{"compound": "calcium magnesium selenide (CaMgSe2)", "space_group": "#166", "method": "PET-MAD-S 1.6 (machine-learned potential)", "Voigt–Reuss–Hill shear modulus [GPa]": 37.53, "Hill-averaged Young's modulus [GPa]": 92.57, "c11 [GPa]": 104.9, "c12 [GPa]": 33.74, "c13 [GPa]": 34.17, "c33 [GPa]": 106.5}
{"compound": "ZrNbSiC", "space_group": "#186", "method": "MACE-MPA-0 (machine-learned potential)", "Voigt–Reuss–Hill shear modulus [GPa]": 89.08, "Hill-averaged Young's modulus [GPa]": 225.7, "c11 [GPa]": 253.5, "c12 [GPa]": 104.3, "c13 [GPa]": 118.5, "c33 [GPa]": 262.4}
{"compound": "SrCaZnBi2", "space_group": "Cmc21", "method": "PBEsol", "Voigt–Reuss–Hill shear modulus [GPa]": 22.16, "Hill-averaged Young's modulus [GPa]": 55.12, "highest zone-center phonon frequency of the computed cell [cm⁻¹]": 224.3, "Voigt-Reuss-Hill Poisson ratio ν_VRH": 0.244, "longitudinal wave speed cL in a polycrystal [km/s]": 3.121, "shear sound speed (polycrystalline) [km/s]": 1.817}
{"compound": "BaMgGe", "space_group": "F-43m", "method": "PBEsol", "Voigt–Reuss–Hill shear modulus [GPa]": 8.65, "Hill-averaged Young's modulus [GPa]": 23.91, "highest zone-center phonon frequency of the computed cell [cm⁻¹]": 194.5, "ΔH_mix relative to Mg2Ge (Fm-3m) and Ba2Ge (Fm-3m) [meV/atom]": 2.691, "Voigt-Reuss-Hill Poisson ratio ν_VRH": 0.383}